Simulation summary

Compound	Symmetry	Case	Functional	Remark	Result
Hf3ZrO8	Pmm2	N substituting for O (site 6 of 6), 1 in 16	PBEsol	-	M_tot per cell 1 μB; largest local spin magnetic moment μ_spin 0.529 μB
rhombohedral CsMnCl3 (cesium manganese chloride)	R3m, No. 160	neutral Cs vacancy (site 3 of 3), 30-atom cell	PBEsol+U	-	M_tot per cell 9 μB; largest local spin magnetic moment μ_spin 4.403 μB
orthorhombic MgZnSn4O10	Amm2, No. 38	Ga-on-Sn substitution (site 1 of 2), 1 in 12	PBE+D3(BJ)	doubtful	M_tot per cell 0.998 μB
GeAsSe	-	Ga substituting for Ge (site 1 of 2) in a sheet, 25% Ga	r2SCAN	-	M_tot per cell 1 μB; largest local spin magnetic moment μ_spin 0.109 μB
HfZrSi2O8	Cm	V substituting for Si (site 2 of 2), 12.5% V	r2SCAN+D3(BJ)	-	M_tot per cell 1 μB; largest local spin magnetic moment μ_spin 0.706 μB
monoclinic HgMg4ZnS4Se2	Cm, No. 8	Bi-on-S substitution (site 1 of 4), 1 in 8	TPSS	-	M_tot per cell 1 μB; largest local spin magnetic moment μ_spin 0.344 μB
tetragonal HfZr2TiO8	I-4, No. 82	Sb-on-Ti substitution, 1 in 4	PBEsol	-	M_tot per cell 0.999 μB; largest local spin magnetic moment μ_spin 0.237 μB
HfZrGe2O8	I-4	N substituting for O (site 1 of 2), 1 in 16	PBEsol	-	M_tot per cell 1 μB